Simulation summary

We ran GGA-PBEsol on CdAu2SiSeTe3 in #1 (remark: doubtful) and found that its directional harmonic mean hole mass ⟨1/m_h*⟩⁻¹ is 0.392 m_e.

When CaLaPS in #166 is calculated with B3PW91, the calculated lowest direct bandgap is 3.061 eV.

When Ba2GeS3 in #15 (fixed Sr2GeS3 cell) is calculated with GGA-PBEsol, the median optical transition energy is 4.542 eV.

When Hg2Mg2SSe3 in #156 is calculated with r²SCAN, the electron band mass is 0.08 m_e.

When AlNi6Cr in #123 is calculated with MS0 (remark: doubtful), the volume is 10.8 Å^3/atom.

We ran r²SCAN on Ru5Fe2Si in #55 (remark: not the ground state) and found that its volume is 13.0 Å^3/atom.

We ran r2SCAN-L on AgIn4Ni in #123 (under biaxial strain of +1% in the (001) plane) and found that its DOS within ~0.2 eV of E_F is 0.416 states/eV per atom.

We ran WC on NiAu6Ta in #123 and found that its DOS within ~0.4 eV of E_F is 1.141 states/eV per atom.